## ordered InTe0.5Se0.5 (space group R3m, No. 160)
PBE+D3(BJ) results
formation energy: -0.4 eV per atom

## Ag3Li2Cd (space group P-3m1, No. 164)
DFT-LDA results
formation energy: -0.2 eV per atom

## InAlO3 (space group R3c, No. 161)
rev-vdW-DF2 results
remark: doubtful: it includes the strain energy of another functional's geometry
formation energy: -2.5 eV per atom

## MgZnAl4O8 (space group F-43m, No. 216)
DFT (PBE) results
formation energy: -2.8 eV per atom

## Cs4BiNbBr3Cl9 (space group Cm)
DFT (PBE) results
formation energy: -1.6 eV per atom

## Ni4AgCuSn2 (space group P4/mmm, No. 123)
SevenNet-l3i5 (machine-learned potential) results
remark: doubtful: it relaxed to a cell whose proportions differ from the given one's by over 8%
formation energy: -0.1 eV per atom

## Na3AsSe4 (space group P-421c, No. 114)
PET-MAD-S 1.6+D3(BJ) (machine-learned potential) results
formation energy: -0.9 eV per atom

## hafnium germanate (space group Pmn21, No. 31)
DFT (PBE) results
remark: doubtful: it includes the strain energy of another functional's geometry
formation energy: -2.4 eV per atom

## NiCuAl2 (space group Cm, No. 8)
BLYP results
remark: doubtful: it includes the strain energy of another functional's geometry
formation energy: -0.4 eV per atom

## YTlGe (space group Cmcm)
PET-OMat-S (machine-learned potential) results
formation energy: -0.4 eV per atom

## SnGeSi (space group C2/m, No. 12)
MACE-MPA-0+D3(BJ) (machine-learned potential) results
formation energy: 0.1 eV per atom

## Ge2Sb2SeSTe3 (space group Cm, No. 8)
PET-MAD-S 1.6 (machine-learned potential) results
formation energy: -0.1 eV per atom

## SrZrTe6 (space group Amm2, No. 38), ultrathin sheet, layer count 1
DFT-LDA results
remark: doubtful: it includes the strain energy of another functional's geometry
formation energy: -0.7 eV per atom

## Ni2AuSn (space group Cmcm, No. 63)
DFT (PBEsol) results
formation energy: -0.2 eV per atom

## SrSbSe3 (space group R-3, No. 148)
PBE+rVV10L results
remark: doubtful: it includes the strain energy of another functional's geometry
formation energy: -0.8 eV per atom

## Sc3AlIn2N6 (space group Pmm2, No. 25)
r2SCAN meta-GGA results
formation energy: -1.2 eV per atom

## niobium digermanide (space group P6222, No. 180)
DFT (PBEsol) results
formation energy: -0.5 eV per atom
experimental value: formation enthalpy -87.1 kJ/mol (hexagonal, 298 K, derived from disproportionation temperature and thermodynamic data)

## ZrGe2Si3N8 (space group R-3m, No. 166)
r2SCAN meta-GGA results
remark: doubtful: it includes the strain energy of another functional's geometry
formation energy: -0.7 eV per atom

## tetragonal hafnium dioxide
DFT (PBEsol) results
remark: doubtful: it includes the strain energy of another functional's geometry
formation energy: -3.7 eV per atom
experimental value: HfO2 (monoclinic, P21/c): formation enthalpy -1144.7 kJ/mol (298 K)

## Y2ScAlN4 (space group I4/mmm, No. 139)
DFT (PBE) results
formation energy: -1.4 eV per atom

## Cd3ZnSeS3 (space group Pmm2, No. 25)
PET-OMat-S+D3(BJ) (machine-learned potential) results
formation energy: -0.7 eV per atom

## ordered Mg0.4Zn0.6O (space group Cm, No. 8)
PBE+D3(BJ) results
remark: doubtful: the cell isn't fully relaxed
formation energy: -1.9 eV per atom

## Ti2GeO6 (space group C2)
LAK results
remark: doubtful: it includes the strain energy of another functional's geometry
formation energy: -2.8 eV per atom

## Se3S (space group Im-3m, No. 229)
rev-vdW-DF2 results
formation energy: 0.2 eV per atom